Computed values

Calculations on Li2CdNpF8 (I-4) with r²SCAN+U yield a shortest Li–F distance of 1.90 angstrom, a shortest Np–F distance of 2.26 angstrom and a shortest Cd–F distance of 2.32 angstrom.